{"compound": "amorphous Ti30Si26Ta25Nb19 oxide", "method": "r²SCAN", "remark": "a learned potential made the glass", "static dielectric constant": 15.589}
{"compound": "a-In0.1429Ga0.1429Zn0.1429O0.5714", "system": "point defect N_O, arithmetic mean over sites", "method": "HSE06", "remark": "this method failed its lab check; a learned potential made the glass", "transition level above valence band (+1/0) [eV]": 1.81, "transition level below conduction band (+1/0) [eV]": 0.88, "transition level above valence band (0/-1) [eV]": 1.69, "transition level below conduction band (0/-1) [eV]": 1.00, "transition level above valence band (+1/-1) [eV]": 1.75, "transition level below conduction band (+1/-1) [eV]": 0.94}
{"compound": "a-La0.39Al0.35Hf0.26O0.65N0.65", "method": "r²SCAN with HSE06's shift", "remark": "a learned potential made the glass", "calculated Tauc gap [eV]": 3.428, "refractive index at 633 nm": 2.272}
{"compound": "a-HfO2-SiO2-Al2O3 (37 mol% SiO2 and 15.6 mol% Al2O3, balance HfO2)", "method": "r²SCAN+rVV10", "remark": "a learned potential made the glass; this method failed its lab check; its conductivities tend to be low", "Allen-Feldman thermal conductivity at 300 K [W/(m K)]": 0.696, "thermal diffusivity at 300 K [mm²/s]": 0.318}
{"compound": "a-ZnO-Ga2O3-Al2O3-In2O3 (16.6 mol% Ga2O3, 7.9 mol% Al2O3 and 7.9 mol% In2O3, balance ZnO)", "method": "r²SCAN", "remark": "a learned potential made the glass", "static dielectric constant": 12.415}
{"compound": "a-Sn0.4Zn0.36In0.24O1.52", "method": "r²SCAN+rVV10", "remark": "a learned potential made the glass; this method failed its lab check; its conductivities tend to be low", "Allen-Feldman thermal conductivity at 300 K [W/(m K)]": 0.802, "thermal diffusivity at 300 K [mm²/s]": 0.311}
{"compound": "a-Ge0.4S0.6", "method": "r²SCAN+rVV10", "remark": "a learned potential made the glass; this method failed its lab check; its conductivities tend to be low", "Allen-Feldman thermal conductivity at 300 K [W/(m K)]": 0.242, "thermal diffusivity at 300 K [mm²/s]": 0.167}
{"compound": "a-Al0.8Hf0.2O0.64N0.64", "method": "r²SCAN+rVV10", "remark": "a learned potential made the glass", "harmonic heat capacity (100 K) [J/(g K)]": 0.150, "harmonic heat capacity (150 K) [J/(g K)]": 0.256, "harmonic heat capacity (200 K) [J/(g K)]": 0.351, "harmonic heat capacity (250 K) [J/(g K)]": 0.429, "harmonic heat capacity (300 K) [J/(g K)]": 0.491, "harmonic heat capacity (400 K) [J/(g K)]": 0.575}